BaZnV2O7 in P21/c, temperature: 300 K
functional: r²SCAN
frequency below which heat is carried in 100 nm grains (50%): 59 cm-1
frequency below which heat is carried in 100 nm grains (90%): 679 cm-1

Sr2NiN2 in I4/mmm, temperature: 600 K
functional: r²SCAN
frequency below which heat is carried in 100 nm grains (50%): 95 cm-1
frequency below which heat is carried in 100 nm grains (90%): 156 cm-1

La2OSe2 in Pnma, temperature: 300 K
functional: r²SCAN+rVV10
frequency below which heat is carried in 100 nm grains (50%): 52 cm-1
frequency below which heat is carried in 100 nm grains (90%): 148 cm-1

La3CrWO6S3 in P63/m, temperature: 600 K
functional: r²SCAN
frequency below which heat is carried in 100 nm grains (50%): 69 cm-1
frequency below which heat is carried in 100 nm grains (90%): 325 cm-1

double perovskite Sr2EuRuO6, temperature: 600 K
functional: r²SCAN
frequency below which heat is carried in 100 nm grains (50%): 63 cm-1
frequency below which heat is carried in 100 nm grains (90%): 178 cm-1

MgNiMn3O8 in R-3m, at 300 K
functional: r²SCAN+U
frequency below which heat is carried in 100 nm grains (50%): 120 cm-1
frequency below which heat is carried in 100 nm grains (90%): 343 cm-1

MgCrO4 in Cmcm, at 300 K
functional: r²SCAN
frequency below which heat is carried in 100 nm grains (50%): 115 cm-1
frequency below which heat is carried in 100 nm grains (90%): 253 cm-1

Cu2CdGeTe2S2 in C2, temperature: 300 K
functional: r²SCAN
frequency below which heat is carried in 100 nm grains (50%): 39 cm-1
frequency below which heat is carried in 100 nm grains (90%): 81 cm-1

YBiTe3 in P21/m, temperature: 600 K
functional: r²SCAN+rVV10
frequency below which heat is carried in 100 nm grains (50%): 26 cm-1
frequency below which heat is carried in 100 nm grains (90%): 90 cm-1

Ba2TiSe4 in P21/m, temperature: 300 K
functional: r²SCAN+rVV10
frequency below which heat is carried in 100 nm grains (50%): 33 cm-1
frequency below which heat is carried in 100 nm grains (90%): 110 cm-1

Mg3B7O13F boracite, temperature: 600 K
functional: r²SCAN
frequency below which heat is carried in 100 nm grains (50%): 109 cm-1
frequency below which heat is carried in 100 nm grains (90%): 336 cm-1

La4Ga2O9 in P21/c, at 300 K
functional: r²SCAN
frequency below which heat is carried in 100 nm grains (50%): 44 cm-1
frequency below which heat is carried in 100 nm grains (90%): 152 cm-1

CdAlAsSe in R3m, temperature: 600 K
functional: r²SCAN+rVV10
frequency below which heat is carried in 100 nm grains (50%): 74 cm-1
frequency below which heat is carried in 100 nm grains (90%): 129 cm-1

Ca2Si9B36C in Cm, temperature: 600 K
functional: r²SCAN
frequency below which heat is carried in 100 nm grains (50%): 123 cm-1
frequency below which heat is carried in 100 nm grains (90%): 267 cm-1

CuGa5S8 in P-42m, temperature: 300 K
functional: r²SCAN
frequency below which heat is carried in 100 nm grains (50%): 62 cm-1
frequency below which heat is carried in 100 nm grains (90%): 119 cm-1

Ca10(PO4)6Te in P-3, temperature: 300 K
functional: r²SCAN
frequency below which heat is carried in 100 nm grains (50%): 73 cm-1
frequency below which heat is carried in 100 nm grains (90%): 240 cm-1